HSE06-D3(BJ) on r2SCAN+rVV10 geometries run on parallel bilayer of H-WTe2 on SnS2 sliding from AbC AbA to AbC BcB stacking, site order bottom to top, uppercase = anion, coherently strained layers (remark: not checked against measurements; rough at this method's coarser settings) finished: change in the vacuum-to-vacuum electric potential difference, top minus bottom = 37.9 mV, 2D switchable OOP polarization (half the absolute change in dipole moment per area) = 0.168 pC/m
HSE06-D3(BJ) on r2SCAN+rVV10 geometries run on PtSSe over PtSe2 (S, Pt and Se planes from the bottom up) under AbC AbC-to-AbC BcA sliding, site order bottom to top, uppercase = anion, coherently strained layers (remark: not checked against measurements) finished: change in the vacuum-to-vacuum electric potential difference, top minus bottom = 68.2 mV, 2D switchable OOP polarization (half the absolute change in dipole moment per area) = 0.302 pC/m